{"compound": "Sc₃Co₂", "space_group": "No. 12", "method": "r2SCAN meta-GGA", "elastic constant (C44) [GPa]": 33.9, "elastic constant (C55) [GPa]": 23.3, "elastic constant (C66) [GPa]": 33.4, "elastic constant (C15) [GPa]": 12.2, "elastic constant (C25) [GPa]": 0.3, "elastic constant (C35) [GPa]": 5.8}
{"compound": "YScO₂Se", "space_group": "No. 11", "method": "r2SCAN meta-GGA", "elastic constant (C11) [GPa]": 128, "elastic constant (C12) [GPa]": 40.0, "elastic constant (C13) [GPa]": 65.6, "elastic constant (C22) [GPa]": 188, "elastic constant (C23) [GPa]": 68.3, "elastic constant (C33) [GPa]": 206}
{"compound": "La₅InSe₈", "space_group": "No. 82", "method": "r2SCAN+rVV10", "elastic constant (C16) [GPa]": 6.3}
{"compound": "Mn3VTe8", "space_group": "R-3m", "method": "r2SCAN+rVV10", "elastic constant (C11) [GPa]": 66.2, "elastic constant (C12) [GPa]": 21.7, "elastic constant (C13) [GPa]": 18.6, "elastic constant (C33) [GPa]": 42.4, "elastic constant (C44) [GPa]": 7.9, "elastic constant (C14) [GPa]": -1.0}
{"compound": "LaMg6In6", "space_group": "Immm", "method": "r2SCAN meta-GGA", "elastic constant (C11) [GPa]": 77.9, "elastic constant (C12) [GPa]": 22.5, "elastic constant (C13) [GPa]": 35.0, "elastic constant (C22) [GPa]": 115, "elastic constant (C23) [GPa]": 27.7, "elastic constant (C33) [GPa]": 67.1}
{"compound": "orthorhombic lanthanum dititanate", "space_group": "No. 36", "method": "r2SCAN meta-GGA", "elastic constant (C44) [GPa]": 46.2, "elastic constant (C55) [GPa]": 120, "elastic constant (C66) [GPa]": 75.5}
{"compound": "Zn₃B₇O₁₃F", "space_group": "No. 161", "method": "r2SCAN meta-GGA", "elastic constant (C11) [GPa]": 306, "elastic constant (C12) [GPa]": 110, "elastic constant (C13) [GPa]": 79.5, "elastic constant (C33) [GPa]": 238, "elastic constant (C44) [GPa]": 93.2, "elastic constant (C14) [GPa]": -11.1}
{"compound": "ZrCo5B2", "space_group": "Immm", "method": "r2SCAN meta-GGA", "elastic constant (C11) [GPa]": 284, "elastic constant (C12) [GPa]": 176, "elastic constant (C13) [GPa]": 222, "elastic constant (C22) [GPa]": 302, "elastic constant (C23) [GPa]": 103, "elastic constant (C33) [GPa]": 348}
{"compound": "ScZn₂Si₂", "space_group": "No. 12", "method": "r2SCAN meta-GGA", "elastic constant (C46) [GPa]": -10.8}
{"compound": "Rb₆TeO₆", "space_group": "No. 148", "method": "r2SCAN meta-GGA", "elastic constant (C11) [GPa]": 50.6, "elastic constant (C12) [GPa]": 14.7, "elastic constant (C13) [GPa]": 17.5, "elastic constant (C33) [GPa]": 27.6, "elastic constant (C44) [GPa]": 21.0, "elastic constant (C14) [GPa]": 8.2}
{"compound": "CoGaAlO₄", "space_group": "No. 76", "method": "r2SCAN+U", "elastic constant (C16) [GPa]": -0.4}
{"compound": "SbO(AsO₄)", "space_group": "No. 15", "method": "r2SCAN meta-GGA", "elastic constant (C11) [GPa]": 95.6, "elastic constant (C12) [GPa]": 67.6, "elastic constant (C13) [GPa]": 55.5, "elastic constant (C22) [GPa]": 148, "elastic constant (C23) [GPa]": 51.2, "elastic constant (C33) [GPa]": 221}